Simulation summary

formula	space group	system	theory	remark	result
ordered Si0.5Ge0.5	P-3m1	(0001)-plane biaxial strain: +1%	SCAN	-	strain energy 2.907 meV atom⁻¹; average of the two in-plane principal stresses (tension taken as positive) 2.117 GPa
α-W	-	-3% (001) biaxial strain, out-of-plane dimension fixed	spline MEAM (force field)	-	strain energy 71.13 meV atom⁻¹; average of the two in-plane principal stresses (tension taken as positive) -25.06 GPa
ordered In0.5Al0.5P	P-4m2	+2.4% (100) biaxial strain, out-of-plane dimension fixed	PET-OMat-S (machine-learned potential)	-	strain energy 13.64 meV atom⁻¹; average of the two in-plane principal stresses (tension taken as positive) 3.694 GPa
macedonite (PbTiO3)	-	+2.4% (001) biaxial strain, out-of-plane dimension fixed	PW91+SOC	doubtful: it relaxed to a cell whose proportions differ from the given one's by over 8%	strain energy 11.13 meV atom⁻¹; average of the two in-plane principal stresses (tension taken as positive) 5.354 GPa
ZnSiN2	R3m	-4.5% (0001) biaxial strain, out-of-plane dimension fixed	DFT (PBEsol)	-	strain energy 68.99 meV atom⁻¹; average of the two in-plane principal stresses (tension taken as positive) -24.89 GPa
zinc-blende GaAs	F-43m	-1% [110] uniaxial strain	Tersoff (force field)	-	strain energy 0.717 meV atom⁻¹; uniaxial tensile stress (negative in compression) -1.021 GPa
antifluorite Na2S	Fm-3m	+2% biaxial strain in the (001) plane	DFT-LDA	-	strain energy 3.717 meV atom⁻¹; average of the two in-plane principal stresses (tension taken as positive) 1.324 GPa
zinc-blende ZnS	-	uniaxial strain ∥ [111]: +1.5%, transverse dimensions constant	PBE+D3	-	strain energy 2.120 meV atom⁻¹; uniaxial tensile stress (negative in compression) 2.121 GPa
layered LiCoO2	R-3m	-3% biaxial strain in the (10-10) plane	PET-OMAD-S+D3(BJ) (machine-learned potential)	-	strain energy 16.33 meV atom⁻¹; average of the two in-plane principal stresses (tension taken as positive) -11.68 GPa
graphite (C)	P6_3/mmc	-1.5% [11-20] uniaxial strain	GFN1-xTB (tight binding)	-	strain energy 6.461 meV atom⁻¹; uniaxial tensile stress (negative in compression) -16.41 GPa
zinc-blende CdS	F-43m	-3.6% biaxial strain in the (001) plane	PET-MAD-S 1.6 (machine-learned potential)	-	strain energy 8.961 meV atom⁻¹; average of the two in-plane principal stresses (tension taken as positive) -1.675 GPa
body-centered cubic Ba	-	-2.4% [111] uniaxial strain	PET-MAD-S 1.6 (machine-learned potential)	-	strain energy 2.187 meV atom⁻¹; uniaxial tensile stress (negative in compression) -0.478 GPa
ordered Mg0.5Zn0.5O	R-3m	+1.5% (11-20) biaxial strain, out-of-plane dimension fixed	rigid-ion Morse (force field)	-	strain energy 5.355 meV atom⁻¹; average of the two in-plane principal stresses (tension taken as positive) 5.924 GPa
AlBN2	Cm	(001)-plane biaxial strain: +1%	DFT-LDA	-	strain energy 2.883 meV atom⁻¹; average of the two in-plane principal stresses (tension taken as positive) 5.188 GPa
rock-salt NaF	-	+1% [111] uniaxial strain	PET-OMAD-S+D3(BJ) (machine-learned potential)	-	strain energy 0.285 meV atom⁻¹; uniaxial tensile stress (negative in compression) 0.749 GPa
InGaP2	P3m1	+2.4% uniaxial strain along [0001]	GFN1-xTB (tight binding)	-	strain energy 5.395 meV atom⁻¹; uniaxial tensile stress (negative in compression) 2.978 GPa